DFT results

elementary step CH2C(O)CHCO* + * → CHC(O)CHCO* + H* on Ru(10-11) by RPBE//rev-vdW-DF2 => activation energy (Ea) relative to the adsorbed reactant state 0.86 eV
reaction Mo(CH3C(CH2)(CH3)N)((CH3)3CN)Cl2* → Mo((CH3)3CN)Cl2* + CH3C(CH2)(CH3)N* on Mo(110) by r2SCAN+rVV10//rev-vdW-DF2 (remark: the same calculation in rev-vdW-DF2 missed its lab check; the barrier may be far too high, as the path may not begin at the reactant's lowest pose; further bonds break past the saddle) => activation energy (Ea) relative to the adsorbed reactant state 0.79 eV